Computed values

L12 Pt$_3$Ga (No. 221) by DFT (r2SCAN) => lowest optical phonon frequency at Γ (imaginary shown as negative) 89.10 1/cm
Na$_3$LiS$_4$ (No. 187) by DFT (r2SCAN) => calculated bandgap energy 1.49 eV
Ga$_5$AlSbAs$_5$ (No. 6) by PET-OMat-S (machine-learned potential) => bulk modulus B$_0$ 56 GPa
Pb$_5$HgS$_3$Te$_3$ (No. 156) by PET-MAD-S 1.6 (machine-learned potential) => formation energy from the elements -0.35 eV atom⁻¹
Si$_2$GeSn (No. 156), +2.25% uniaxial strain along [11-20] by DFT (PBE) => lattice parameter along the a axis 4.122 Å, c 6.782 Å, mass density 4.062 g/cm3, average nearest-neighbor distance ⟨d$_{NN}$⟩ 2.490 Å, minimum distance from Sn to its nearest neighbors 2.569 Å, d$_{max}$ from Sn to its first coordination shell 2.631 Å
PtNiGe2 (P21/c) by DFT (PBEsol) => density of states N(E) averaged over approximately E$_F$ ± 0.4 eV 0.298 states/eV per atom
W$_2$IrPt (No. 25), +3% uniaxial strain along [010] by DFT (PBEsol) => average volume per atom 15.1 Å^3/atom
Al$_4$As$_3$P (No. 215) by DFT-LDA => bulk modulus B$_0$ 79 GPa
Hf2Zr3TaN6 (P3m1), -3% biaxial strain in the (0001) plane by DFT (r2SCAN) => density of states N(E) averaged over approximately E$_F$ ± 0.4 eV 0.296 states/eV per atom, strain-induced change in total energy 42.70 meV per atom, avg. in-plane stress (+ = tension) -20.39 GPa
InSc$_3$O$_6$ (No. 8), on the lattice of InGa3O6 by DFT (PBEsol) => calculated bandgap energy 3.73 eV
Mn$_3$Co$_4$Ge$_4$ (No. 71) by DFT (PBE) => magnetization M 1.06 μB/atom
rock-salt scandium nitride, -1.6% uniaxial strain along [110] by DFT (PBEsol) => density of states N(E) averaged over approximately E$_F$ ± 0.2 eV 0.031 states/eV per atom, strain-induced change in total energy 3.914 meV per atom, longitudinal stress in uniaxial tension (+) or compression (−) -6.691 GPa